When a Ni(111) coating on WO2(100) is calculated with r²SCAN+rVV10, the interface distance d_int is 1.73 Å.
We ran r²SCAN+rVV10 on a Ni(001) coating on Sb2O3(100) and found that its interface distance d_int is 1.98 Å.
When a Pt(001) coating on LiTaO3(11−20) is calculated with r²SCAN+rVV10, the interface distance d_int is 1.63 Å.
When Os(0001) on BeAl2O4(100) (olivine structure) is calculated with r²SCAN+rVV10, the interface distance d_int is 2.11 Å.
We ran r²SCAN+rVV10 on a Fe(110) coating on HfC(110) and found that its interface distance d_int is 1.90 Å.
We ran r²SCAN+rVV10 on an Ag(111) coating on SrO(110) and found that its interface distance d_int is 2.60 Å.
We ran r²SCAN+rVV10 on Ag(111) on SnO2(100) (rutile structure) and found that its interface distance d_int is 1.98 Å.
When Ag(111) on Si-ended La2SiO5(010) (X1 oxyorthosilicate structure) is calculated with r²SCAN+rVV10, the interface distance d_int is 2.09 Å.